According to CHGNet 0.3.0 (machine-learned potential), M'-YTaO₄ (-1% (100) biaxial strain) has a strain energy of 1.637 meV per atom and an avg. in-plane stress (+ = tension) of -2.148 GPa.